When LiSr₂AgO₄ (#123) is calculated with r2SCAN meta-GGA, the electron effective mass is 1.09 m_e.

When Lu₂Si₂O₇ (#12) (at 1.5 GPa) is calculated with WC, the electron effective mass is 0.47 m_e.

When Al₄As₃Sb (#160) (-1% uniaxial strain along [0001]) is calculated with HSE06 hybrid DFT, the electron effective mass is 0.32 m_e.

We ran r²SCAN+D3(BJ) on ScHOSe (#36) (remark: doubtful) and found that its electron effective mass is 1.82 m_e.